Calculated properties

We ran RPBE on r2SCAN+rVV10 geometries on bare TaC(100) and found that its work function φ is 3.4 eV.
We ran LDA on rescaled PBEsol geometries on the (6 -1 1)-oriented surface of cubic nickel monoaluminide in #221 (unreconstructed, vicinal to Al-ended (100), third lowest-energy edge termination in PBEsol at midway chemical potentials, whose least coordinated atom is Al with 4 neighbours, with 1 more Al atom per period than the crystal and its terraces would have) (remark: not checked against measurements) and found that its work function φ is 4.3 eV.
When the tetragonal moly disilicide(110) surface in #139 (axes: 3.2 × 3.2 × 7.9 Å) is calculated with r2SCAN+rVV10//rev-vdW-DF2 (remark: not checked against measurements), the work function φ is 4.2 eV. Experimentally, MoSi2 (I4/mmm) has a work function of 4.73 eV.
When the (1 1 -2 11) surface of Ru in P63/mmc (unreconstructed, vicinal to (0001)) is calculated with r2SCAN+rVV10 on rescaled PBEsol geometries (remark: not checked against measurements), the work function φ is 4.7 eV.
We ran RPBE on the tantalum (110) surface with a quarter of its top-layer atoms replaced by silver (remark: the added element's arrangement is assumed) and found that its work function φ is 4.3 eV.
When the cubic platinum dialuminide(311) surface in #225 (outer planes as cut: Pt/Al/Al/Pt at depths of 0.0/0.4/1.3/1.8 Å) is calculated with RPBE//rev-vdW-DF2 (remark: not checked against measurements), the work function φ is 4.1 eV.
We ran r²SCAN on the cubic iridium(211) surface in #225 (15.7 Å thick slab, relaxed (1×1) surface, cleaved between atomic layers 0.78 Å apart) and found that its work function φ is 5.3 eV. Measurements on Ir (fcc, Fm-3m) find a work function of 5.27 eV (298 K).
We ran r2SCAN on r2SCAN+rVV10 geometries on bare Nb(110) and found that its work function φ is 4.6 eV.
When the tetragonal tungsten silicide(001) surface in #139 (outer planes as cut: W/Si/Si/W at depths of 0.0/1.3/2.6/3.9 Å, axes: 3.2 × 3.2 × 7.9 Å) is calculated with r2SCAN+rVV10//rev-vdW-DF2 (remark: not checked against measurements), the work function φ is 4.5 eV. In the lab, WSi2 (I4/mmm) shows a work function of 4.62 eV.
We ran rev-vdW-DF2 on the hexagonal vanadium disilicide(10-13) surface in #180 (outer planes as cut: V2/Si/Si2/V at depths of 0.0/0.3/0.6/0.9 Å) (remark: not checked against measurements) and found that its work function φ is 4.0 eV. Experiment gives VSi2 (P6222) a work function of 3.2 eV (298 K).
We ran rev-vdW-DF2 on the (111) surface of Ni2Si in Pnma (outer planes as cut: Si/Ni/Ni/Ni at depths of 0.0/0.6/0.7/0.9 Å, axes: 5.0 × 3.7 × 7.0 Å) (remark: not checked against measurements) and found that its work function φ is 5.1 eV. In experiments on Ni2Si (Pnma), the work function is 4.94 eV.
When the cubic PdAl(110) surface in #198 (outer planes as cut: Al/AlPd/Pd/Pd at depths of 0.0/0.7/1.4/1.7 Å) is calculated with RPBE//rev-vdW-DF2 (remark: not checked against measurements), the work function φ is 4.4 eV.
We ran r2SCAN+rVV10//rev-vdW-DF2 on the monoclinic CuAl(310) surface in #12 (outer planes as cut: Al/Cu/Cu/Al2 at depths of 0.0/0.2/0.5/0.9 Å, axes: 12.1 × 4.1 × 6.9 Å) (remark: not checked against measurements) and found that its work function φ is 4.3 eV.
We ran rev-vdW-DF2 on the orthorhombic titanium monosilicide(001) surface in #62 (outer planes as cut: Ti/Si/Si/Ti at depths of 0.0/0.1/1.1/1.2 Å, axes: 6.5 × 3.6 × 5.0 Å) (remark: not checked against measurements) and found that its work function φ is 4.2 eV.
When the nickel disilicide(223) surface (fluorite-type, no reconstruction, stepped surface with (111) terraces ending in a full Si-Ni-Si layer, edge termination ranked second in stability by PBEsol at the midpoint of the chemical potential range, minimum coordination number 5 (on Si), 1 extra Si atom per period with respect to the crystal and its terraces) is calculated with LDA on rescaled PBEsol geometries (remark: not checked against measurements), the work function φ is 4.8 eV.
We ran RPBE on a pseudomorphic double layer of cobalt on the (111) surface of copper (remark: the added element's arrangement is assumed) and found that its work function φ is 4.7 eV.
We ran optB88-vdW//rev-vdW-DF2 on the hexagonal niobium disilicide(11-21) surface in #181 (outer planes as cut: NbSi/Si/NbSi2/NbSi at depths of 0.0/0.1/0.4/0.8 Å) (remark: not checked against measurements) and found that its work function φ is 4.5 eV. Experimentally, NbSi2 (P6222) has a work function of 4.34 eV.
We ran r2SCAN+rVV10 on rescaled PBEsol geometries on the (5 5 -2)-oriented surface of cubic wolfram in #229 (unreconstructed (110) vicinal) (remark: not checked against measurements) and found that its work function φ is 4.5 eV.
We ran RPBE on Al(110) slab and found that its work function φ is 3.9 eV.
We ran r2SCAN+rVV10//rev-vdW-DF2 on the tetragonal vanadium trialuminide(110) surface in #139 (outer planes as cut: Al2/AlV/Al2/AlV at depths of 0.0/1.3/2.7/4.0 Å, axes: 3.8 × 3.8 × 8.3 Å) (remark: not checked against measurements) and found that its work function φ is 4.0 eV.
We ran r2SCAN+rVV10 on rescaled PBEsol geometries on the cobalt disilicide(113) surface (fluorite structure, unreconstructed, vicinal to (111), terraces terminated by a complete Si-Co-Si trilayer, most stable edge termination in PBEsol at mid-range chemical potentials, lowest-coordinated atom 5-fold Si, Si excess of 1 per period relative to bulk plus terraces) (remark: not checked against measurements) and found that its work function φ is 4.8 eV.
When the (101) surface of ZrAl3 in I4/mmm (outer planes as cut: Zr/Al/Al/Al at depths of 0.0/0.5/1.0/1.5 Å, axes: 4.0 × 4.0 × 17.3 Å) is calculated with r2SCAN+rVV10//rev-vdW-DF2 (remark: not checked against measurements), the work function φ is 3.6 eV. In experiments on ZrAl3 (phase not stated), the work function is 3.31 eV (1400 K, approximate).
We ran optB88-vdW//rev-vdW-DF2 on the orthorhombic titanium disilicide(113) surface in #70 (outer planes as cut: Si/Si/Si/Ti at depths of 0.0/0.2/0.8/1.0 Å, axes: 4.8 × 8.3 × 8.5 Å) (remark: not checked against measurements) and found that its work function φ is 4.9 eV. As measured, TiSi2 (Fddd) has a work function of 4 eV (approximate mid-value of reported values).
When the (5 -1 1)-oriented surface of cubic titanium(III) nitride in #225 (unreconstructed, vicinal to (100), second most stable step-edge termination (PBEsol, mid-range chemical potentials), lowest-coordinated atom 3-fold Ti, deficit of 0.5 N atoms per period relative to bulk plus terraces) is calculated with RPBE on rescaled PBEsol geometries (remark: not checked against measurements), the work function φ is 3.1 eV.
We ran r2SCAN+rVV10 on rescaled PBEsol geometries on the cubic ruthenium monoaluminide(301) surface in #221 (unreconstructed, vicinal to Al-ended (100), lowest-energy edge termination in PBEsol at midway chemical potentials, whose least coordinated atom is Al with 6 neighbours, with 0.5 more Al atoms per period than the crystal and its terraces would have) (remark: not checked against measurements) and found that its work function φ is 3.9 eV.
We ran r2SCAN+rVV10 on bare NiSi(010), in the setting Pnma, whose b is the shortest axis (in the lower form that is left once adsorbed NMe3 is removed) (remark: the thin slab distorts) and found that its work function φ is 4.7 eV.
We ran optB88-vdW//rev-vdW-DF2 on the tetragonal tantalum trialuminide(103) surface in #139 (outer planes as cut: Al/Ta/Al/Al at depths of 0.0/0.6/1.1/1.7 Å, axes: 3.8 × 3.8 × 8.6 Å) (remark: not checked against measurements) and found that its work function φ is 4.6 eV. In the lab, Al3Ta (phase not stated) shows a work function of 3 eV (1500 K, approximate).
We ran RPBE//rev-vdW-DF2 on the tetragonal niobium trialuminide(211) surface in #139 (outer planes as cut: Al/Nb/Al/Al at depths of 0.0/0.4/0.8/1.3 Å, axes: 3.8 × 3.8 × 8.6 Å) (remark: not checked against measurements) and found that its work function φ is 3.8 eV.
When the orthorhombic scandium monosilicide(111) surface in #63 (outer planes as cut: Sc/Si/Si/Sc at depths of 0.0/0.1/1.9/2.0 Å, axes: 4.0 × 9.9 × 3.7 Å) is calculated with optB88-vdW//rev-vdW-DF2 (remark: not checked against measurements), the work function φ is 3.6 eV.
When brittle cleavage on a (0001) plane containing an interstitial hydrogen layer in hexagonal cobalt metal in #194 (H on the relaxed fracture surface, cleaved across a 1.98 Å interplanar gap, 38.25 H atoms/nm² in the plane (2 per primitive planar cell), neutral supercell) is calculated with GGA-PBEsol, the work function φ (of the face with H) is 4.9 eV.
When the orthorhombic platinum monosilicide(111) surface in #62 (outer planes as cut: Si/Pt/Si/Si at depths of 0.0/0.3/0.4/0.5 Å, axes: 5.7 × 3.6 × 6.0 Å) is calculated with optB88-vdW//rev-vdW-DF2 (remark: not checked against measurements), the work function φ is 5.0 eV. As measured, PtSi (Pnma) has a work function of 4.97 eV.
When the orthorhombic Rh2Si(011) surface in #62 (outer planes as cut: Si2/Si2/Rh2/Rh2 at depths of 0.0/1.0/1.1/2.1 Å, axes: 5.5 × 3.9 × 7.4 Å) is calculated with RPBE//rev-vdW-DF2 (remark: not checked against measurements), the work function φ is 4.7 eV.